Q: What does r2SCAN give for the ordered InP0.2As0.8(1 0 0) surface [I-4m2] (8.7 Å thick film)?
A: The ionization potential is 5.20 eV.

Task: estimate the CHGNet 0.3.0 (machine-learned potential) result for the Hf2Pd(1 0 0) surface [I4/mmm] (8.2 Å thick film).
Answer: surface energy 1.51 J/m²

Q: What does r2SCAN give for the point defect V_Ge⁰ in Si2CGe [P3m1] (36 atoms per supercell)?
A: The density of states within about 0.4 eV of the Fermi level is 0.128 states/eV per atom.

Q: What does r²SCAN+rVV10 give for a two-dimensional crystal of TaSnS2Se2 [Pm] (number of layers: 1)?
A: The calculated band gap is 0.00 eV.

Q: What does r2SCAN give for MoW2O9 [Cmmm]?
A: The highest zone-centre vibration of the computed cell is 978.9 cm⁻¹.

Task: estimate the LAK result for GST124 [R3m] (remark: doubtful: it includes the strain energy of another functional's geometry).
Answer: formation energy -0.01 eV per atom
In experiments on GeSb2Te4 (layered tetradymite-like, R-3m), the formation enthalpy is -79.14 kJ/mol (298 K, silver-saturated, extrapolated from 455-505 K, EMF of galvanic cells).

Q: What does PBE give for the cobalt(0 0 1) surface [Fm-3m] (5.3 Å thick film)?
A: The net magnetic moment is 1.82 μB per atom.

Task: estimate the WC result for the point defect V_Ni⁰ in O1-nickel dioxide (Ni-rich limit, 27-atom supercell) (remark: doubtful: it includes the strain energy of another functional's geometry).
Answer: formation energy 6.60 eV

Task: estimate the HSE06@PBE result for bismuth oxyselenide [I4/mmm].
Answer: calculated smallest direct gap 2.236 eV

Q: What does LDA give for the AlBAs2(11-20) surface [R3m] (16.4 Å thick film)?
A: The mean distance to the nearest neighbour is 2.142 Å, the distance between the film's outermost nuclei is 15.64 Å and the shortest distance between two atoms is 2.033 Å.

Task: estimate the SevenNet-0+D3(BJ) (machine-learned potential) result for Sn2SSe3 [P2/m].
Answer: shear modulus (Hill average) 14.73 GPa, Young's modulus (Hill average) 38.88 GPa and Poisson's ratio (Hill average) 0.320

Q: What does optB88-vdW give for the point defect Sn_Mo in WMo2TaN4 [P-6m2] (1 of 8 replaced)?
A: The density of states within about 0.4 eV of the Fermi level is 0.333 states/eV per atom.